Simulation summary

- amorphous gallium zinc oxide with an atomic Ga:Zn ratio of 1:2, Zn atom (bonded to 4 O at 1.93 to 2.10 Å), quenched structure 3, no defects: r2SCAN (remark: such values missed their lab check; a learned potential made the glass) electric quadrupole interaction constant C_Q(⁶⁷Zn) 20.6 MHz, η (EFG) 0.47
- amorphous gallium zinc oxide with an atomic Ga:Zn ratio of 1:5, Zn atom (bonded to 4 O; 3.30 Å from the defect) (the higher in coupling of 2 such) at an O vacancy holding one H (charge -1; as H on metal; the missing O was bonded to 1 Ga and 3 Zn; nearest metals Ga at 1.6 Å, Zn at 1.7 Å, Zn at 2.1 Å, Zn at 2.2 Å and Zn at 3.0 Å): r2SCAN (remark: such values missed their lab check; a learned potential made the glass; it may ionize in a larger cell; metals trap two of the electrons, and in HSE06 such forms are almost never as stable as charge +1; the sign means little, as η is near 1) electric quadrupole interaction constant C_Q(⁶⁷Zn) 12.1 MHz, η (EFG) 0.90
- amorphous indium zinc oxide with an atomic In:Zn ratio of 1:5, Zn atom (bonded to 5 O at 2.00 to 2.40 Å), quenched structure 5, no defects: r2SCAN (remark: such values missed their lab check; a learned potential made the glass) electric quadrupole interaction constant C_Q(⁶⁷Zn) -11.2 MHz, η (EFG) 0.68